First-principles data

compound, space group, system, method, remark, result, measured
FeCoNi2, P4/mmm, -, DFT (PBEsol), -, density 9.119 g/cm³; mean distance to the nearest neighbour 2.440 Å; lattice constant a 3.451 Å; lattice constant c 3.550 Å; mean distance from Co to its 12 nearest neighbours 2.464 Å, -
φ-AgIn2, I4/mcm, -, DFT (r2SCAN), -, lattice constant a 6.857 Å; lattice constant c 5.741 Å; density 8.305 g/cm³; mean distance to the nearest neighbour 2.933 Å; mean distance from Ag to its 10 nearest neighbours 2.945 Å, "a = 6.883, c = 5.615 Å (CuAl2 type)"
PtGeSe, P213, -, TASK, -, hole mass (harmonic mean over directions) 0.276 m_e, -
Sc3BiSeS, Pmmm, periodic 1/1 multilayer, DFT (r2SCAN), -, volume 21.8 Å³ per atom, -
Fe3Co2Ir2Cu, P4mm, periodic 1/1 multilayer, DFT (PBEsol), doubtful, density of states within about 0.4 eV of the Fermi level 0.940 states/eV per atom, -
TiAlB4, P6/mmm, 1 + 1 superlattice, AM05, -, formation energy -0.54 eV per atom, -
FeRuSi4, Pmma, 2 + 2 superlattice, PET-OMat-S (machine-learned potential), -, bulk modulus 170 GPa, -
Cs2CaMgSb2, P-4m2, -, DFT (PBEsol), -, volume 38.5 Å³ per atom, -
Li2LaYCu4P4, P-3m1, periodic 1/1 multilayer, HSEsol, -, density of states within about 0.4 eV of the Fermi level 0.048 states/eV per atom, -
RbBrCl2, R-3m, -, MS2, -, electron effective mass 1.16 electron masses, -
Ir2In3, P-3m1, -, AM05, -, density of states within about 0.4 eV of the Fermi level 0.550 states/eV per atom, -
cubic perovskite BaNbO3, Pm-3m, -, DFT (LDA), -, density of states within about 0.4 eV of the Fermi level 0.251 states/eV per atom, -
Pd3Se, Cmcm, -, DFT (r2SCAN), -, density 9.923 g/cm³; mean distance to the nearest neighbour 2.437 Å; lattice constant a 7.686 Å; lattice constant b 5.583 Å; lattice constant c 6.212 Å; mean distance from Se to its 6 nearest neighbours 2.450 Å, -
Hf2CrZn, P4/mmm, -, RPA@r²SCAN, -, formation energy -0.06 eV per atom, -
HfTiPd2Ni2Al2, Pmn21, periodic 2/2 multilayer, DFT (PBEsol), -, volume 14.3 Å³ per atom, -
MgCdTeSe, Cm, 4 + 4 superlattice, DFT (PBEsol), -, density of states within about 0.4 eV of the Fermi level 0.182 states/eV per atom, -
HfAuGa, F-43m, -, DFT (PBEsol), -, hole mass (harmonic mean over directions) 0.737 m_e; shear modulus (Hill average) 56.10 GPa; Young's modulus (Hill average) 148.2 GPa; elastic constant C11 187.8 GPa; elastic constant C12 113.0 GPa; elastic constant C44 73.67 GPa, -
TiTaCo, Fmmm, -, MGGAC, -, density of states within about 0.4 eV of the Fermi level 1.103 states/eV per atom, -
trigonal BaSi2, P-3m1, -, hybrid DFT (HSE06), -, calculated band gap 0.00 eV, BaSi2 (phase not stated): band gap = 1.3 eV (approximate value)
IrCoSi, P4/nmm, -, PET-OMat-S (machine-learned potential), -, formation energy -0.42 eV per atom, -
GdAlGa, P6/mmm, periodic 1/1 multilayer, WC, -, magnetic moment 2.37 μB per atom, -
Mo2Pd3Au3, Pmmm, periodic 1/1 multilayer, PET-OMat-S (machine-learned potential), -, shear modulus (Hill average) 54.04 GPa; Young's modulus (Hill average) 147.6 GPa; Poisson's ratio (Hill average) 0.366; longitudinal speed of sound in a polycrystal 4.243 km/s; transverse speed of sound in a polycrystal 1.950 km/s; elastic Debye temperature 259.1 K, -
AlSiSb, P3m1, -, hybrid DFT (HSE06), -, formation energy -0.05 eV per atom, -
Ba4Mg3Cd, Im-3m, -, mBEEF, doubtful: it includes the strain energy of another functional's geometry, formation energy -0.13 eV per atom, -